Computed values

When ordered Sn0.5Ge0.5 (Pmma) (at 6 GPa) is calculated with GGA-PBEsol, the volume is 26.1 Å³ per atom.
We ran revPBE on ScGaN2 (P-4m2) and found that its volume is 13.6 Å³ per atom.
We ran LDA on a freestanding sheet of niobium tungsten rhenium sulfide NbWReS6 (+1.2% biaxial strain in its plane) and found that its ionization energy is 5.64 eV.
When the mercury telluride HgTe (P3221) (+2.25% biaxial strain in the (0001) plane, other dimensions held) is calculated with GGA-PBEsol, the mean distance to the nearest neighbour is 2.736 Å, the shortest distance from Te to its first shell of neighbours is 2.736 Å and the longest distance from Te to its first shell of neighbours is 2.736 Å.
When the Fe-Co-Ni compound Fe6Co5Ni (Cmmm) (+2% biaxial strain in the (100) plane) is calculated with GGA-PBE, the volume is 11.7 Å³ per atom.
When a freestanding sheet of ordered Sn0.5Ge0.5Se2 is calculated with HSE06+D3(BJ), the ionization energy is 6.35 eV.
When SnSi2O6 (C222) is calculated with SevenNet-0+D3(BJ) (machine-learned potential), the volume is 16.3 Å³ per atom.
We ran GGA-PBE on ordered MoSi0.5Ge1.5 (Pm) (at 15 GPa) and found that its density of states within about 0.4 eV of the Fermi level is 0.123 states/eV per atom.